## methanol adsorbed on clean MgO(100), not dissociated, surface concentration 0.71E14 cm-2
r²SCAN+rVV10 results
length of the shortest adsorbate-to-surface O-Mg bond: 2.18 Å
r<sub>min</sub>(H···O), hydrogen bond O–H···O with adsorbate as H donor: 1.72 Å
largest Δd(O-H) on adsorption: 0.038 Å
largest Δd(C-O) on adsorption: 0.002 Å
largest Δd(C-H) on adsorption: -0.002 Å